Simulation summary

With DFT-r2SCAN, we obtain for hexagonal SrAuP (#187) an enthalpy of formation of -1.03 eV/atom.